Computed values

We ran PBEsol on ordered NaBr₀.₇₅Cl₀.₂₅ [Amm2] (remark: doubtful: the cell and its end members may not have kept one structure) and found that its formation energy referenced to the P42/mnm phases of NaBr and NaCl is 1.831 meV per atom.